orthorhombic CaAg₁₀Ga₂ (space group Fmmm); DFT-r2SCAN; L* 91; CIE a* 0.00; color parameter b* 5; colour coordinate C* (CIELAB) 5
tetragonal Y₂Pt₃ZnGe₄ (space group P4̄m2); DFT-r2SCAN; real part of the dielectric function at 633 nm 1.6; imaginary part of the relative permittivity at 633 nm 13
monoclinic NaLiThS₃ (space group P2₁/m); r2SCAN shifted to the HSE06 gap; refractive index at 589 nm in a direction 37° from the a axis 2.26; RI at 589 nm (38° from the c axis) 2.38; refractive index nb at 589 nm 2.40
orthorhombic MnCoB₂ (space group Amm2); DFT-r2SCAN; ΔHf -0.3 eV/atom